compound	symmetry	system	theory	remark	result
Ag/Hf(0001) (single adatom, B step, triangular microfacet)	-	-	transition-state theory on PBEsol	the same calculation in r2SCAN+rVV10 missed its lab check on barriers	hop frequency per pathway for crossing the descending step at 25 °C 2.0 s⁻¹; hop frequency per pathway for crossing the descending step at 100 °C 480 s⁻¹; hop frequency per pathway for crossing the descending step at 250 °C 250000 s⁻¹; hop frequency per pathway for crossing the descending step at 400 °C 8e+06 s⁻¹
elementary step SiF4* → SiF3* + F* on the Cl-precovered (5.1 per nm²) Si-terminated IrSi(011) surface, axes b < a < c	-	1.57 nm² cell	harmonic transition-state theory on rev-vdW-DF2	this method missed its lab check on clean surfaces' barriers; the layer rearranges into a higher form than its reference, and a lower one may exist	log10 of the rate constant of the forward reaction in s⁻¹ at 200 °C -3.2; log10 of the rate constant of the forward reaction in s⁻¹ at 300 °C -0.7; log10 of the rate constant of the forward reaction in s⁻¹ at 400 °C 1.1; log₁₀(k_−1/s⁻¹), reverse step, per site with θ = 1 for each reacting adsorbate, T = 300 °C 1.4; log10 γ (reaction probability per gas-phase collision with the surface, no blocking by the layer, 300 °C) -14.4
clean Cu(111)	-	Si atom (bonded to 3 H and N, and to 2 Cu of the surface) of intact adsorbed SiH3(NMe2), coverage 1.14 per nm²	r²SCAN ΔSCF on r²SCAN+rVV10 geometries	its lab check passed, but had no case like this	binding energy of the Si 2p3/2 photoemission line (zero at the Fermi level, calibrated using one measured line) 100.59 eV
(001)-oriented monoclinic HfO2 after surface hydroxylation (7.6 × 10¹⁴ OH/cm² in bridging sites)	-	surface Hf atom (bonded to 6 O, and to F of the adsorbate; 1.1 Å below the adsorbate-free surface's top heavy atom) beside intact adsorbed MoF6, coverage 0.95 per nm²	HSE06 ΔSCF on r²SCAN+rVV10 geometries	its lab check passed, but had no case like this; at best metastable, as a reacted form is lower; less sure for a transition metal in a compound	Hf 4f7/2 relative binding energy (substrate line set to zero) 0.51 eV
bare GaN(10-10)	-	etch step CCl4(g) → CCl3 (on 2 Ga) + Cl (on 1 Ga), where the CCl3 is held only through its Cl, with no bond from its C to the surface (CCl4 breaking its C-Cl bond), 0.99 nm² cell	r²SCAN+rVV10	not checked against measurements; a structure isn't fully relaxed; the path was followed in a higher electronic state	activation energy E_a with respect to the adsorbed reactant state 0.39 eV; saddle-point energy relative to the separated-reactant asymptote -0.45 eV; effective activation energy E_a,eff (greatest rise from any state to any later state) 0.39 eV
reaction Rh(acac)(CO)2* → Rh(CO)2* + acac* on Rh(211) precovered with 1.7 acac per nm²	-	1.78 nm² cell, acac: acetylacetonate	optB88-vdW//rev-vdW-DF2	the same calculation in rev-vdW-DF2 missed its lab check on clean surfaces' barriers	E_TS − E_IS, with the adsorbed reactant as initial state 0.67 eV
α-cristobalite SiO2(101) surface with 4.9 single silanol groups per nm²	-	band of the O-H stretch of weakly hydrogen-bonded OH bonded to Si (one mode per cell) at the reacting site before the step Hf-O-H* + ZnEt2 → Hf-O-ZnEt* + C2H6 (earlier: HfCl4 binds at O-H and loses Cl as HCl, then H2O replaces the grafted group's Cl with OH, releasing HCl (three times)), 1.6 nm² cell	r²SCAN+rVV10	-	mean length of the bonds involved in the stretch 0.964 Å; k_∥ (Cartesian, interatomic, along the bond) 49.1 eV/Å²; d(H···O) 2.57 Å
adsorbate-free anatase TiO2(101)	-	reaction Ti(OiPr)4 → Ti(OiPr)3* + OiPr* (dissociative adsorption), 1.16 nm² cell	rev-vdW-DF2//r²SCAN+rVV10	not checked against measurements	adsorption energy of the reactant before it reacts (negative values mean binding) -2.08 eV; energy of reaction, from isolated reactants to product -2.22 eV; reaction energy relative to the separated reactants, product at the best site found -2.57 eV
water-induced Mo–N bond breaking at an oxidized molybdenum nitride surface under aqueous conditions (cluster model: MoO2(OH)-NHMoO2OH)	-	3 further explicit waters, in pure water, hydrolysis	LC-ωPBE-D3(BJ)/SMD//B3LYP-D4	this method missed its lab check; the change with temperature is unreliable; the metal has fewer neighbors than in many solids, so may react far more easily than its film; the metal may hold too few waters; ωB97M-V's barriers on metals are below measured ones; forms with a further bridge, which can be much lower, were left out	per-bond log10 TST rate (rate in s⁻¹) in water alone at T = 80 °C 9.3; per-bond log10 TST rate (rate in s⁻¹) in water alone at T = 160 °C 10.0
MgCl2(10-14)	-	ligand transfer Cl* + Hacnac → acnac* + HCl (acnac = 4-iminopent-2-en-2-olate), which hands acnac to a top Mg atom (originally bonded to 5 Cl), 1.56 nm² cell	ωB97M-V//r²SCAN+rVV10	r2SCAN+rVV10 missed its lab check on barriers	energy barrier from the adsorbed state 1.78 eV; saddle-point energy relative to the separated reactants 0.16 eV; reverse barrier from the adsorbed products 0.11 eV
otherwise H-passivated Si(110) surface	-	reaction F* + H* → HF(g) (recombinative desorption) at two top atoms that face each other across a trough (Ge-F and Ge-H), 1.25 nm² cell	transition-state theory on HSE06-D3(BJ)//r²SCAN+rVV10	r2SCAN+rVV10 missed its lab check on barriers; the products lie above the transition state	log10 of the rate constant in s⁻¹ at 400 °C 0.0; log10 of the rate constant in s⁻¹ at 600 °C 3.3; log10 of the rate constant in s⁻¹ at 800 °C 5.3; log10 of the rate constant in s⁻¹ at 1000 °C 6.7
amorphous oxide of Ga and Zn in the atomic ratio 1:2	-	O atom (neighbours Ga at 1.85 Å (which has 4 O), Ga at 1.90 Å (4 O), Zn at 1.94 Å (4 O); 2.88 Å from the defect) at an O vacancy (charge +2; the missing O was bonded to 1 Ga and 3 Zn; nearest metals Zn at 2.1 Å, Ga at 2.3 Å, Zn at 2.5 Å, Zn at 2.7 Å and Zn at 2.9 Å), 1 eV broadening, energy scale calibrated to ZnO's measured peak	r²SCAN with half a core hole	not checked against measurements; a learned potential made the glass; includes a lasting rearrangement of the glass	O K-edge peak absorption cross section (single peak) 1.67 Mb
AlAs	-	vacant As site, net spin 0 μB at charge +1 and 1 μB at charge 0	DD-r²SCAN	one charge is never the lowest (negative U); the carrier changes its orbital on the way; such barriers missed their lab check, and real ones can be far lower	non-radiative electron-capture barrier by Marcus theory, starting from charge state +1 0.05 eV; hole capture barrier from Marcus theory (initial charge state 0) 0.41 eV
reaction Al(iPr-amd)(CH3)* → Al(iPr-amd)* + CH3* on Al-terminated Ni2Al3(10-11)	-	iPr-amd: N,N'-diisopropylacetamidinate	RPBE//rev-vdW-DF2	a much lower path may exist; the top lies below the separated reactants or products	E_TS − E_IS, with the adsorbed reactant as initial state 0.28 eV
Fe adatom on porous free-standing graphene lacking one six-atom ring, the 6 dangling-bond edge atoms each capped by one H	-	at the transition state for passing through	r²SCAN+rVV10	the top is a crossing of two electronic states	out-of-plane distance from the center plane of the sheet 0.78 Å; QTAIM charge of Fe 0.62 e; E_def(sheet) 1.86 eV
Al0.67Sc0.33N (wurtzite), Ca content 2.08% and Ti content 2.08% of cation sites	-	stress-free, one quasi-random Al30Sc16TiCaN48 cell, uniform polarization reversal through the layered hexagonal structure	DFT-LDA	the same calculation in r2SCAN+rVV10 missed its lab check; real films switch at far lower fields	forward-switching intrinsic E_c, from the steepest gradient of the energy–polarization path 7.3 MV/cm; intrinsic coercive field from max. dE/dP along the path, backward switching 6.8 MV/cm
amorphous oxide of In and Ga in the atomic ratio 1:5	-	Ga atom (bonded to 4 O; 4.00 Å from the defect) at an O vacancy (charge +2; the missing O was bonded to 1 In and 2 Ga; nearest metals Ga at 2.1 Å, Ga at 2.3 Å, In at 2.4 Å, Ga at 3.1 Å and Ga at 3.2 Å)	LAK on r²SCAN geometries	such values missed their lab check; a learned potential made the glass; includes a lasting rearrangement of the glass	nuclear quadrupole coupling constant C_Q of ⁷¹Ga -12.9 MHz
amorphous oxide of In and Ga in the atomic ratio 2:1	-	O atom (bonded to 1 In and 2 Ga at 1.85 to 2.11 Å), defect-free, quenched sample 5	LAK on r²SCAN geometries	such values missed their lab check; a learned potential made the glass	¹⁷O quadrupolar coupling constant C_Q 5.05 MHz
exchange reaction CoCl2(g) + SiH2I2(g) → CoClI(g) + SiH2ClI(g)	-	-	ωB97X-D3(BJ)	-	reacting Co-Cl bond length in reactant 1 2.09 Å; first-reactant Mayer bond order for the Co–Cl bond that undergoes reaction 1.13; Hirshfeld stockholder charge of the first reactant's cobalt atom 0.44 e; r(Si-I) for the reacting bond of reactant 2 2.41 Å; Si–I Mayer bond order in the second reactant (reacting bond) 1.18; silicon partial charge in reactant 2 (Hirshfeld scheme) 0.24 e
amorphous oxide of In and Zn in the atomic ratio 1:2	-	O atom (bonded to 3 In and 1 Zn; 3.29 Å from the defect) at interstitial H (charge +1; as a hydroxyl; nearest metals Zn at 2.5 Å, Zn at 2.6 Å, Zn at 2.6 Å, Zn at 2.7 Å and Zn at 2.9 Å)	HSE06 on r²SCAN geometries	such values missed their lab check; a learned potential made the glass	¹⁷O quadrupolar coupling constant C_Q 2.10 MHz
reaction Si2H6* → 2 SiH3* on Ru/Si-terminated CsCl-type RuSi(110) precovered with 6.2 CO per nm²	-	0.97 nm² cell	r²SCAN+rVV10//rev-vdW-DF2	the same calculation in rev-vdW-DF2 missed its lab check on clean surfaces' barriers	activation energy of the reverse reaction from the separately adsorbed products 2.39 eV; transition-state energy relative to the gas-phase reactant -0.21 eV; change in apparent activation energy relative to the clean surface, both measured from the gas phase 1.85 eV
a-In–Ga–Zn–O with cation ratio In:Ga:Zn = 1:1:2	-	O atom (bonded to 1 Ga and 2 Zn; 2.82 Å from the defect) at an O vacancy holding one H (charge -1; as H on metal; the missing O was bonded to 1 Ga and 2 Zn; nearest metals Zn at 1.6 Å, Ga at 1.7 Å, Zn at 2.1 Å, Zn at 3.2 Å and Ga at 3.3 Å)	DFT (r2SCAN)	not checked against measurements; a learned potential made the glass; it may ionize in a larger cell; metals trap two of the electrons, and in HSE06 such forms are almost never as stable as charge +1; without the cell's charged background, about 0.2 eV higher per unit of positive charge; with the core hole its sign may differ	initial-state contribution to the O 1s binding energy shift from the average over O atoms in the defect-free film -0.32 eV; initial-state oxygen 1s core-electron binding energy minus that of the same atom without the defect 0.02 eV
H* on Al/Co-terminated CoAl(110) with 6.6 CH3* per nm²	-	0.91 nm² cell	r²SCAN+rVV10//rev-vdW-DF2	the same calculation in rev-vdW-DF2 missed its lab check on clean surfaces; the slab's lower magnetic state isn't used	H2(g)-referenced formation energy -0.68 eV; change in adsorption energy relative to the clean surface (positive = weaker binding) 0.17 eV
a-In–Ga–Zn–O with cation ratio In:Ga:Zn = 3:1:1	-	Zn atom (neighbours O at 1.94, 2.00, 2.15 and 2.17 Å; H at 1.68 Å; nearest metal In at 2.88 Å; 1.45 Å from the defect) at an O vacancy holding one H (charge +1; as H on metal; the missing O was bonded to 2 In and 2 Zn; nearest metals Zn at 1.5 Å, In at 2.2 Å, In at 2.3 Å, Zn at 2.3 Å and Zn at 3.4 Å)	DFT (r2SCAN)	such values missed their lab check; a learned potential made the glass	C_Q(⁶⁷Zn) -12.2 MHz; asymmetry parameter of the nuclear quadrupole interaction 0.76
Si(100)-(2×1) with every dimer capped by one OH and one H, the OH groups aligned on one side of the row	-	intact adsorbed SiF2, coverage 0.85 per nm²	r²SCAN on r²SCAN+rVV10 geometries	the surface is metastable, as it has a lower form; at best metastable, as a reacted form is lower	adsorption-induced vacuum level shift ΔE_vac (relative to the surface without adsorbate) 0.49 eV
clean InN(0001) 2x2, In adatom model	-	reaction AlCH3(g) → AlCH3* (adsorption of a growth species), 1.30 nm² cell	r²SCAN+rVV10	not checked against measurements	E_ad (< 0 for a bound adsorbate) -3.01 eV
interstitial O at the metastable form of the coincidence interface of tetragonal MoSi2(110) with O-terminated α-quartz SiO2(0001)	-	one solute atom per 1.59 nm², matched at 9:7 surface cells, rotated by 19°, SiO2 strained by 4.4% and 4%	RPBE	the same calculation in r2SCAN missed its lab check; an idealized interface, with no sites tried inside the SiO2; the partner has distorted; the clean interface may be only metastable; on the faces it's nearly two separate defects; the conductor would break within itself first; the fracture surfaces are metastable; the bare oxygen-rich face may have a lower form	effect of solute on work of separation, per solute atom, Rice-Wang (positive = cohesion-enhancing, negative = embrittling), MoSi2-side fracture surface carrying the solute 0.12 eV
a free-standing (-111) film of 6 cation layers cut from monoclinic (P21/c) ZrO2	-	with 2 H2O taken up on each face, doped with 2 Al for Zr and 1 O vacancy per 44 Å² cell, dopants in the outermost cation layer	r²SCAN on r²SCAN+rVV10 geometries	not checked against measurements; includes a lasting rearrangement of the host; sensitive to the arrangement of H	doping-induced shift of the dopant-side vacuum level relative to the far-side vacuum level -0.73 eV
gas-phase protolytic ligand exchange between HfCl4 and HN(CH3)2 forming Hf(N(CH3)2)Cl3 and HCl	-	-	r²SCAN-D4//ωB97X-D3(BJ)	the same calculation in ωB97M-V missed its lab check on activation energies; the saddle lies below the separated products	enthalpy of the singlet transition state relative to the separated reactants at 298 K 52.3 kJ/mol
HfN	Fm-3m, no. 225	randomly distributed substitutional W on Hf sites, 12.0 per 100 lattice sites, or 24% of the Hf sites	r²SCAN on PBEsol geometries	-	electronic density of states at the Fermi energy, N(E_F) 0.24 states/(eV atom)
an extra Ni atom in amorphous Y2Si2O7	-	charge 0, mean over cells' lowest sites	DFT (r2SCAN)	a learned potential made the glass	QTAIM charge of Ni 0.14 e; total spin magnetic moment 0.0 μ_B
gaseous GeH2(OMe)	-	name: dihydrido(methoxo)germanium	binary-encounter-Bethe (BEB) theory on G0W0 levels//ωB97X-D3(BJ)	this method missed its lab check	maximum total electron ionization cross section σ_max 9.20 Å²